Simulation summary

With PET-OMAD-S (machine-learned potential), we obtain for SiSn (space group P63mc) a cell volume per atom of 26.9 A^3/atom.
With PET-OMAD-S (machine-learned potential), we obtain for Nowotny–Juza lithium zinc arsenide an incompressibility of 58 GPa.